Compound	System	Functional	Remark	Result
transgranular (lattice) diffusion of Ga in fcc Cu	-	r2SCAN	this method missed its lab check	diffusion activation energy Q, including any defect formation 1.87 eV
Ti diffusion along the coincidence interface of Rh(111) with Si-terminated 3C-SiC(111)	matched at 4:3 surface cells, rotated by 30°, SiC strained by 0.7% and 0.7%	PBEsol	the same calculation in r2SCAN missed its lab check; an idealized interface	activation energy for diffusion along [-101] (including any defect formation energy) 3.46 eV; activation energy for diffusion along [1-21] (including any defect formation energy) 3.46 eV; activation energy in the easiest direction minus the bulk value -0.62 eV; activation energy of the triple product sδD_gb minus that of bulk diffusion (easiest direction) -0.74 eV
V diffusion along the Σ7 (21-30)[0001] symmetric tilt grain boundary in hcp Ru	-	PBEsol	the same calculation in r2SCAN missed its lab check	activation energy for diffusion along [0001] (including any defect formation energy) 2.32 eV; activation energy for diffusion along [4-510] (including any defect formation energy) 3.76 eV
Ar grain-boundary diffusion in fcc Rh along the Σ5 (210)[001] symmetric tilt boundary	-	r2SCAN	this method missed its lab check	activation energy for diffusion along [001] (including any defect formation energy) 2.15 eV; activation energy for diffusion along [1-20] (including any defect formation energy) 2.67 eV